Simulation summary

Crystal, Symmetry, Theory, Result, measured
Ca3Pd, #62, r²SCAN, calculated band gap 0.0 eV, -
B20 MnSi, -, GGA-PBEsol, formation energy -0.5 eV per atom, formation enthalpy = -14.48 kcal/mol (298 K)